Calculated properties

Crystal, Space group, System, Method, Remark, Result
ScMg5, C2/m, -, r2SCAN meta-GGA, -, average QTAIM atomic volume of Sc 18.9 Å³; average QTAIM atomic volume of Mg 23.6 Å³
LiSmO2, P2_1/c, -, GW (G₀W₀@r2SCAN), 4f levels left out, calculated energy band gap 5.98 eV
RbKNpBr6, P-31c, 237Np Mössbauer spectrum, r2SCAN meta-GGA, -, Np isomer shift relative to NpAl2 -2 mm/s
CsMnFeCl6, P312, -, r2SCAN+U+rVV10 shifted to the HSE06 gap, -, static index of refraction (electronic only) 1.77; high-frequency dielectric constant 3.13; 589 nm refractive index 1.89; Δn (long-wavelength limit) 0.037; birefringence at 589 nm 0.110; optical absorption edge at 1 μm⁻¹ (direct transitions only) 2.35 eV
AuInS2, P2_1, -, r2SCAN+rVV10 shifted to the HSE06 gap, -, static index of refraction (electronic only) 2.57; high-frequency dielectric constant 6.61; 589 nm refractive index 2.79; Δn (long-wavelength limit) 0.154; birefringence at 589 nm 0.223; optical absorption edge at 1 μm⁻¹ (direct transitions only) 2.19 eV
LaYS3, Pnma, -, r2SCAN meta-GGA, -, B/G 2.15; longitudinal sound velocity v_L 5.32 km s⁻¹; shear sound velocity 2.85 km s⁻¹; average acoustic velocity 3.18 km s⁻¹; T_Debye 331 K; minimum lattice thermal conductivity 0.75 W/(m·K)
VRhPtZn, P4mm, -, r2SCAN meta-GGA, -, Curie-Weiss temperature θ_CW 201 K
La2Te, I4/mmm, -, r2SCAN+rVV10, -, G 28.6 GPa; elastic modulus (E) 73.7 GPa; Poisson's ratio 0.29; density ρ 7.07 g/cm^3; incompressibility K 58.3 GPa; elastic anisotropy index Aᵁ 0.62
CaCoIr2Ga4, R-3m, -, r2SCAN meta-GGA, -, compression modulus 103 GPa
Ta2Ni3S8, Pbam, -, r2SCAN meta-GGA, -, V_zz(Ta) -16.5 ×10²¹ V/m²; electric field gradient asymmetry η at the tantalum nucleus 0.21; Ta quadrupolar coupling constant C_Q (absolute value) 1267 MHz; highest nuclear quadrupole resonance frequency of tantalum 270 MHz
GeV4Se8, Imm2, -, HSE06 hybrid DFT, -, calculated minimum direct band gap 0.22 eV
Pd2CuAl3, P4/mmm, -, r2SCAN meta-GGA, -, real part ε_1 of the complex permittivity for 633 nm light -3.4; imaginary part of the relative permittivity at 633 nm 9.9